Computed values

amorphous SiO2 with 4.1 OH per nm², reaction (O)2Sn(NMe2)2* + H2O → (O)2Sn(NMe2)(OH)* + HNMe2 (co-reactant's ligand exchange; following O-H* + Sn(NMe2)4 → O-Sn(NMe2)3* + HNMe2 and then O-H* + O-Sn(NMe2)3* → (O)2Sn(NMe2)2* + HNMe2; the grafted Sn is bonded to two O of the surface), 1.45 nm² cell
functional: transition-state theory on RPBE//r2SCAN+rVV10
remark: r2SCAN+rVV10 missed its lab check on barriers; one patch of a glass that a learned potential made
log10 of the rate of crossing the barrier in s⁻¹ (from the gas at 1 Torr, per free site, 100 °C): -7.9
log10 of the rate of crossing the barrier in s⁻¹ (from the gas at 1 Torr, per free site, 200 °C): -5.9
log10 of the rate of crossing the barrier in s⁻¹ (from the gas at 1 Torr, per free site, 300 °C): -4.6
log10 of the rate of crossing the barrier in s⁻¹ (from the gas at 1 Torr, per free site, 400 °C): -3.7

aqueous-phase ligand exchange between [ReO3(OH)(H2O)] and C2H4O2 yielding [ReO3(C2H4O2)(OH)] + H2O, ligand, in any protonation state: acetate
functional: ωB97M-V/SMD//B3LYP-D4 with 12 explicit outer waters plus a DLPNO-CCSD(T) correction found without them
remark: not checked against measurements, and ωB97M-V/SMD's mean absolute error on binding constants is 2.5 log units; a species may have a lower form
log10 of the equilibrium constant at 25 °C: -2.2

H in a subsurface interstice of ferromagnetic Co(0001), weakest-bound H at 14.7 atoms/nm² (7/cell), most stable site at 2.15–4.3 Å depth, others still adsorbed
functional: BEEF-vdW on rescaled rev-vdW-DF2 geometries
remark: the same calculation in rev-vdW-DF2 missed its lab check on pure metals
energy relative to H on the surface: 0.51 eV

heavily tellurium-doped β-Ga2O3 (C2/m) with dopants occupying 4.17% of the gallium sites (1.6×10²¹ atoms/cm³), periodic supercell, dopant charge state q = 0, site next to 6 O, undoped r2SCAN cell parameters, site point group m, SOC not included
functional: DFT-r2SCAN
remark: not checked against measurements; another form is close in energy, and other methods may prefer it
band velocity relative to the undoped band's (corrected for the array's band folding, conduction band, at the level that one electron per dopant would reach): 0.85
spectral weight kept by the unfolded band (conduction band, at the level that one electron per dopant would reach): 69 %
share of the band on Te (conduction band, at the level that one electron per dopant would reach): 12 %
share of the band on the replaced atom before doping (conduction band, at the level that one electron per dopant would reach): 2.0 %